[r2SCAN] RbK2YbV2O8 in P-3m1: sizes of spin moments (with spin-orbit coupling, Yb) = 0.86 μB, net spin moment (with spin-orbit coupling) = 0.91 μB per formula unit
[r2SCAN] Sc4RuCu2In in R-3m: interband ε2 (3 eV) = 10, interband ε2 (5 eV) = 11
[r2SCAN] Cs3HfF7 in Cm: mean electron mass = 0.51 electron masses
[r2SCAN+U] V3O5F3 in Cc: energy above hull = 60 meV/atom, density = 3.91 g/cm³
[r2SCAN+rVV10 shifted to the HSE06 gap] C22H42Si2 in P-1: onset of direct absorption at 1 per μm = 4.60 eV, theoretical onset above band gap = 0.00 eV, onset of direct absorption at 10 per μm = 4.74 eV, direct absorption at 589 nm = 0.00 per μm, efficiency of an ideal solar cell 0.5 μm thick by direct absorption = 0.0 %
[r2SCAN] Sc3Zr8 in C2/m: permittivity at 633 nm (ε1) = -6.0, permittivity at 633 nm (ε2) = 17
[r2SCAN] NiPd5Pt2 in I4/mmm: site moments (Ni) = 1.25 μB, site moments (Pt) = 0.26 μB
[r2SCAN] Mg3RhPt2In3 in P-62m: permittivity at 633 nm (ε1) = -13, permittivity at 633 nm (ε2) = 15
[r2SCAN] Sr4N2Se in Cmcm: bulk modulus = 54 GPa
[r2SCAN] Mg2Au3Zn2 in Cmmm: field gradient Vzz (Mg) = 0.18 ×10²¹ V/m², field gradient's asymmetry (Mg) = 0.65, quadrupole coupling size (Mg) = 0.863 MHz, highest NQR line (Mg) = 0.242 MHz, field gradient Vzz (Zn) = 2.81 ×10²¹ V/m², field gradient's asymmetry (Zn) = 0.36
[r2SCAN] MgMn3Pt12 in P4/mmm: resistivity times mean free path along worst axis = 11.6 ×10⁻¹⁶ Ω m², spin polarisation of current = 5 %
[r2SCAN+U] SrMnO(BO3) in Pnma: mean electron mass = 5.30 electron masses
[r2SCAN] LaMg11Pt in C2/m: electrons per atom (filled shells, La 5d) = 3.2, band centre from the Fermi level (filled shells, La 5d) = -1.22 eV, electrons per atom (filled shells, La 4f) = 0.1, band centre from the Fermi level (filled shells, La 4f) = -0.96 eV, electrons per atom (filled shells, Pt 5d) = 9.5, band centre from the Fermi level (filled shells, Pt 5d) = -3.22 eV
[r2SCAN] La2Fe2Sn2C in C2/m: volume = 21.6 Å³ per atom
[r2SCAN] Hf6TaIn5 in Cmmm: unscreened plasma energy of free electrons = 2.59 eV, least unscreened plasma energy over polarisations = 2.45 eV, lowest plasmon = 14.34 eV, sunlight absorbed by an opaque piece = 44 %, daylight through a 10 nm film = 22 %, width of hyperbolic range = 0.00 eV
[r2SCAN+rVV10] Ag3TiS4 in P-43m: states at the Fermi level = 0.54 per eV per atom
[r2SCAN] Nb6W2Mo in C2/m: absorption of a small sphere in water (400 to 700 nm) = 12 μm²/μm³, absorption of a small sphere in water (700 to 1350 nm) = 4.2 μm²/μm³
[r2SCAN+rVV10] Tl6SeS2 in P31m: field gradient Vzz (Se) = -6.25 ×10²¹ V/m², field gradient's asymmetry (Se) = 0.00, field gradient Vzz (S) = -0.99 ×10²¹ V/m², field gradient's asymmetry (S) = 0.00, quadrupole coupling size (S) = 1.66 MHz, highest NQR line (S) = 0.831 MHz
[r2SCAN] RaAgF6 in R-3m: plasma frequency = 1.32 eV, rms Fermi velocity = 1.39 ×10⁵ m/s, resistivity times mean free path = 41.3 ×10⁻¹⁶ Ω m², lowest plasma frequency = 1.15 eV, highest plasma frequency = 1.61 eV, resistivity times mean free path along best axis = 27.9 ×10⁻¹⁶ Ω m²
[r2SCAN] ScNiRhIn in F-43m: permittivity at 633 nm (ε1) = 1.3, permittivity at 633 nm (ε2) = 14
[r2SCAN] Ba2PdUO6 in C2/m: electron density of states mass = 40 m_e, effective density of conduction states at 300 K = 6.3e+21 per cm³, distance to the next conduction band = 0.03 eV, hole mass = 2.0 m_e, hole density of states mass = 3.7 m_e, effective density of valence states at 300 K = 1.8e+20 per cm³
[r2SCAN] Zr3CoC in Cmcm: field gradient Vzz (Co) = -5.89 ×10²¹ V/m², field gradient's asymmetry (Co) = 0.89, quadrupole coupling size (Co) = 59.8 MHz, highest NQR line (Co) = 11.7 MHz, field gradient Vzz (C) = 0.41 ×10²¹ V/m², field gradient's asymmetry (C) = 0.29
[r2SCAN] YCo4Al8 in I4/mmm: interband ε2 (0.5 eV) = 81, interband ε2 (0.75 eV) = 57, interband ε2 (1 eV) = 41, interband ε2 (1.25 eV) = 31, interband ε2 (1.5 eV) = 20, interband ε2 (2 eV) = 15
[r2SCAN] θ-CuAl2 in I4/mcm: interband ε2 (0.5 eV) = 82, interband ε2 (0.75 eV) = 31, interband ε2 (1 eV) = 24, interband ε2 (1.25 eV) = 19, interband ε2 (1.5 eV) = 25, interband ε2 (2 eV) = 31
[r2SCAN] LiMnIrH6 in F-43m: energy above hull = 0.0 meV/atom, cohesive energy = 3.23 eV/atom, density = 6.04 g/cm³, formation energy with spin-orbit coupling = -0.343 eV/atom
[r2SCAN] La2AgSn in Fm-3m: nearest neighbours (La–Ag) = 3.38 Å, nearest neighbours (La–Sn) = 3.38 Å
[r2SCAN] Au2F5 in P-1: net moment = 0.00 μB per atom
[r2SCAN+U] Cr2(PO4)3 in R-3c: field gradient Vzz (Cr) = -2.71 ×10²¹ V/m², field gradient's asymmetry (Cr) = 0.01, quadrupole coupling size (Cr) = 9.82 MHz, highest NQR line (Cr) = 4.91 MHz, field gradient Vzz (P) = 0.96 ×10²¹ V/m², field gradient's asymmetry (P) = 0.39
[r2SCAN] RbSc5S8 in C2/m: mean electron mass = 1.40 electron masses
[r2SCAN] Ti3Ag2In3 in Immm (remark: metallic, and in good metals electrons carry most of the heat): bulk over shear modulus = 2.16, longitudinal sound speed = 4.53 km/s, transverse sound speed = 2.43 km/s, mean sound speed = 2.71 km/s, Debye temperature = 304 K, minimum lattice thermal conductivity = 0.74 W/(m K)
[r2SCAN+U] Ba5Cr3O13 in P21: elastic constant (C11) = 94.0 GPa, elastic constant (C12) = 37.6 GPa, elastic constant (C13) = 42.2 GPa, elastic constant (C22) = 89.1 GPa, elastic constant (C23) = 35.8 GPa, elastic constant (C33) = 93.2 GPa
[r2SCAN+rVV10] Ag2MnInSe4 in I-4: net moment = 0.50 μB per atom